formula & theory & remark & result \\
\hline
PtO2 on SnS2 & r2SCAN+rVV10 with HSE06 band edges & this method failed a lab check: barrier for holes & valence band offset ΔEv (positive if lower in PtO₂) 0.782 eV \\
MoTeS on PtTe2 & r2SCAN+rVV10 with HSE06 band edges & unreliable, as it has next to no gap; this method failed a lab check: barrier for holes & valence band offset ΔEv (positive if lower in MoTeS) 1.41 eV \\